[rev-vdW-DF2//r2SCAN+rVV10] α-cristobalite SiO2(101) with 4.9 OCH3 per nm², etch step (*O)3Si(OCH3) + HF(g) → (*O)3SiF + CH3OH(g) (HF replacing OCH3), 1.63 nm² cell (remark: not checked against measurements): adsorption energy before reaction (negative if bound) = -0.47 eV, reaction energy (from the separated reactants to the separated products) = -0.24 eV, reaction energy (from the separated reactants to the adsorbed products, before desorption) = -0.62 eV, desorption energy of the gaseous product = 0.37 eV